Calculated properties

formula	space group	theory	average volume of zinc atoms by Bader partitioning [Å^3]	average volume of gallium atoms by Bader partitioning [Å^3]	average volume of aluminum atoms by Bader partitioning [Å^3]
Zn5Ga2Al12	Immm	DFT (r2SCAN)	16.8	22.2	15.0